First-principles data

LiF in Fm-3m, under (111)[11-2] shear, all other stress components relaxed by PBEsol (remark: past the first instability in r2SCAN) → true shear stress τ at γ = 42% 10.8 GPa, true shear stress τ at γ = 45.5% 10.6 GPa, true shear stress τ at γ = 49% 10.4 GPa
NbSi2 in P6222, C40 structure, in shear on (0001) along [01-10], other stresses relaxed by RPBE → true shear stress τ at γ = 1.4% 1.83 GPa, true shear stress τ at γ = 3.5% 4.55 GPa, true shear stress τ at γ = 7% 8.96 GPa, true shear stress τ at γ = 10.5% 13.1 GPa, true shear stress τ at γ = 14% 16.6 GPa, true shear stress τ at γ = 17.5% 19.3 GPa
PtCoO2 in R-3m, delafossite structure, in shear on (0001) along [0-110], other stresses relaxed by RPBE → true shear stress τ at γ = 1.4% 1.08 GPa, true shear stress τ at γ = 3.5% 2.70 GPa, true shear stress τ at γ = 7% 5.47 GPa, true shear stress τ at γ = 10.5% 8.26 GPa, true shear stress τ at γ = 14% 11.2 GPa, true shear stress τ at γ = 17.5% 14.3 GPa
Mo3Al in Pm-3n, Cr3Si-type structure, in shear on (001) along [110], other stresses relaxed by RPBE → true shear stress τ at γ = 21% 17.6 GPa, true shear stress τ at γ = 24.5% 19.1 GPa, true shear stress τ at γ = 28% 20.1 GPa, true shear stress τ at γ = 31.5% 20.3 GPa, true shear stress τ at γ = 35% 19.6 GPa
InAs in F-43m, in shear on (111) along [11-2], other stresses relaxed by PBEsol → true shear stress τ at γ = 1.4% 0.28 GPa, true shear stress τ at γ = 3.5% 0.69 GPa, true shear stress τ at γ = 7% 1.29 GPa, true shear stress τ at γ = 10.5% 1.80 GPa, true shear stress τ at γ = 14% 2.22 GPa, true shear stress τ at γ = 17.5% 2.56 GPa
CoAl in Pm-3m, under (001)[100] shear, all other stress components relaxed by RPBE → true shear stress τ at γ = 1.4% 1.90 GPa, true shear stress τ at γ = 3.5% 4.72 GPa, true shear stress τ at γ = 7% 9.27 GPa, true shear stress τ at γ = 10.5% 13.5 GPa, true shear stress τ at γ = 14% 17.2 GPa, true shear stress τ at γ = 17.5% 20.3 GPa
Cu6Sn5 in C2/c, η′-phase structure, axes b < c < a, β = 98°, in shear on (110) along [-110], other stresses relaxed by r²SCAN → true shear stress τ at γ = 1.4% 0.62 GPa, true shear stress τ at γ = 3.5% 1.46 GPa, true shear stress τ at γ = 7% 2.81 GPa, true shear stress τ at γ = 10.5% 4.21 GPa, true shear stress τ at γ = 14% 5.33 GPa, true shear stress τ at γ = 17.5% 6.08 GPa
Ga2O3 in R-3c, corundum structure, (0001)[1-100] shear, all other stress components relaxed by PBEsol → true shear stress τ at γ = 21% 9.54 GPa, true shear stress τ at γ = 24.5% 9.42 GPa, true shear stress τ at γ = 28% 9.14 GPa
SrF2 in Fm-3m, fluorite, sheared on the (001) plane in the [100] direction, all other stresses relaxed to zero by r²SCAN → true shear stress τ at γ = 1.4% 0.46 GPa, true shear stress τ at γ = 3.5% 1.14 GPa, true shear stress τ at γ = 7% 2.30 GPa, true shear stress τ at γ = 10.5% 3.46 GPa, true shear stress τ at γ = 14% 4.60 GPa, true shear stress τ at γ = 17.5% 5.73 GPa
Nb in Im-3m, under (110)[001] shear, all other stress components relaxed by r²SCAN (remark: the structure may change to another form before the highest stress) → true shear stress τ at γ = 21% 7.09 GPa, true shear stress τ at γ = 24.5% 9.53 GPa, true shear stress τ at γ = 28% 12.0 GPa, true shear stress τ at γ = 31.5% 14.2 GPa
CdTe in F-43m, under (110)[001] shear, all other stress components relaxed by r²SCAN → true shear stress τ at γ = 21% 4.29 GPa, true shear stress τ at γ = 24.5% 4.98 GPa, true shear stress τ at γ = 25.4% 5.00 GPa
Si in Fd-3m, ordered alloy with N on 1 of 16 Si sites, neutral Si15N supercell, space group R3m, (111)[11-2] shear, all other stress components relaxed by r²SCAN (remark: the cell distorts with no load, and only one orientation of that was followed) → true shear stress τ at γ = 15.8% 5.31 GPa, true shear stress τ at γ = 16.2% 5.32 GPa